MnRuP [P-62m, No. 189] by DFT-r2SCAN → principal EFG component Vzz at the Mn site -2.56 ×10²¹ V/m², (Vxx − Vyy)/Vzz at the Mn site 0.63, absolute value of eQV_zz/h at the manganese nucleus 20.4 MHz, Mn NQR frequency ν_NQR (highest line) 5.74 MHz, principal EFG component Vzz at the Ru site 1.22 ×10²¹ V/m², (Vxx − Vyy)/Vzz at the Ru site 0.80
Ba3Cu2Zn2P4 [P-3m1, No. 164] by DFT-r2SCAN → ρλ along the worst axis 675 ×10⁻¹⁶ Ω m²
CdInPuBr6 [P-31c] by r²SCAN+U → E above hull 21 meV atom⁻¹, mass per unit volume 4.79 g/cm^3
Y5RhAu2 [Pbam, No. 55] by DFT-r2SCAN → occupation n_4d per Y atom 2.0, centre of gravity of the occupied Y 4d states with respect to the Fermi energy -1.89 eV, occupation n_4d per Rh atom 8.4, centre of gravity of the occupied Rh 4d states with respect to the Fermi energy -2.87 eV, occupation n_5d per Au atom 9.5, centre of gravity of the occupied Au 5d states with respect to the Fermi energy -5.05 eV
Li2DyTmSe4 [P2/m, No. 10] by DFT-r2SCAN → shortest Li–Se bond length 2.82 Å, shortest Tm–Se bond length 2.82 Å, shortest Dy–Se bond length 2.84 Å
LaNi2Zn9 [I41/amd, No. 141] by DFT-r2SCAN → principal EFG component Vzz at the La site -1.08 ×10²¹ V/m², (Vxx − Vyy)/Vzz at the La site 0.00, absolute value of eQV_zz/h at the lanthanum nucleus 5.36 MHz, La NQR frequency ν_NQR (highest line) 1.15 MHz, principal EFG component Vzz at the Ni site 2.32 ×10²¹ V/m², (Vxx − Vyy)/Vzz at the Ni site 0.01
α-aluminium sulfide [P61, No. 169] by DFT-r2SCAN → density of states effective mass for electrons 0.97 m₀, effective DOS Nc (T = 300 K) 2.4e+19 cm^-3, ΔE to next CB 0.17 eV, hole effective mass 1.8 m₀, valence-band density-of-states effective mass 1.5 m₀, effective density of states in the valence band at 300 K 4.8e+19 cm^-3
Y3AgGa2 [P4/mmm, No. 123] by DFT-r2SCAN → E_form -0.54 eV per atom
LiZr3Ir4 [I4/mmm, No. 139] by DFT-r2SCAN → reflectance at 450 nm 49 %, reflectance at 550 nm 50 %, reflectance at 633 nm 56 %, reflectance at 650 nm 57 %
LiAuI4 [P21/c, No. 14] by DFT-r2SCAN → non-SOC r2SCAN band gap 0.76 eV
TlAgCo2Br6 [C2/c] by r²SCAN+U+rVV10 → magnetic moment 0.00 μB/atom
Na4Pu3MoN8 [Cm, No. 8] by DFT-r2SCAN → occupation n_2p per N atom 3.9, N 2p-band center vs. VBM (occupied states) -2.94 eV
ordered Hg0.125Cd0.875Te [F-43m, No. 216] by r²SCAN+rVV10 shifted to the HSE06 gap → refractive index in the long-wavelength limit 2.77, high-frequency dielectric constant 7.66, refractive index n (λ = 589 nm) 3.07, direct absorption edge (α = 1 μm⁻¹) 1.30 eV, calculated onset–gap separation (E_onset − E_gap) 0.03 eV, direct absorption edge (α = 10 μm⁻¹) 2.50 eV
zeta-Pu3Ga by DFT-r2SCAN → imaginary part of the interband dielectric function at 0.5 eV 34, imaginary part of the interband dielectric function at 0.75 eV 47, imaginary part of the interband dielectric function at 1 eV 43, imaginary part of the interband dielectric function at 1.25 eV 39, imaginary part of the interband dielectric function at 1.5 eV 35, imaginary part of the interband dielectric function at 2 eV 29
GdFe2AsN [Cmcm, No. 63] by DFT-r2SCAN → shortest Fe–N bond length 1.89 Å, shortest Fe–As bond length 2.39 Å, shortest Gd–N bond length 2.58 Å
Na4Ag3Cl8 [C2/m] by DFT-r2SCAN → volume 22.1 Å³/atom